First-principles data

ZrSnTe4 [P2/m], sheet, 2 layers
functional: HSE06+D3(BJ)
calculated VBM–CBM gap: 0.0 eV

ZrNiGe2 [P4/nmm], neutral Zr-on-Ni antisite, 32-atom cell
functional: HSE06 hybrid DFT
density of states N(E) averaged over approximately EF ± 0.4 eV: 0.394 states/eV per atom

SrCa3Rh [P-1], neutral V_Ca (10-fold site), 30-atom host supercell
functional: r2SCAN meta-GGA
remark: doubtful: a label or description may not fit the structure that was computed
mean radial displacement of the defect's first coordination shell (positive outward): 0.408 angstrom

Cs2UBr6 [Fm-3m], (111) surface, 12.7 Å film
functional: rVV10+U
largest on-site spin moment: 1.901 μB

NbNi3 [P63/mmc], (0001) surface, 4.3 Å film
functional: PET-OMat-S (machine-learned potential)
surface energy γ: 2.0 J/m2

BaCuO6I [P312], S_O, 2.08% S-doped
functional: r²SCAN+D3(BJ)
calculated largest energy gap near the Fermi level: 0.717 eV
calculated HOMO-LUMO gap: 0.717 eV

Sr2Ir3PtGa4 [P-4m2], neutral Pt_i, 30-atom supercell, referenced to the pure elements
functional: DFT (PBEsol)
defect formation enthalpy ΔHf: 1.5 eV

Cs6OTe2 [Fm-3m], As substituting for Te, 12.5% As
functional: r2SCAN meta-GGA
net magnetic moment of the simulation cell (spin only): 1 μB
largest on-site spin moment: 0.807 μB

IrPt3Sb8 [R-3]
functional: DFT (PBEsol)
incompressibility: 125 GPa

ZrTi2MoZn2 [Cmmm]
functional: r²SCAN+SOC
density of states N(E) averaged over approximately EF ± 0.4 eV: 0.797 states/eV per atom
energy of mixing ΔE_mix (reference states: Ti3MoZn2 and Zr3MoZn2, both in space group Cmmm): 47.07 meV atom⁻¹

Ca2Pt4CuGe3 [P-4m2], neutral V_Ge (5-fold site), 30-atom supercell, referenced to the pure elements
functional: r2SCAN meta-GGA
defect formation enthalpy ΔHf: 2.0 eV

Hf6NiSe2 [P-62m]
functional: r²SCAN-L
remark: doubtful: it includes the strain energy of another functional's geometry
E_form: -0.6 eV/atom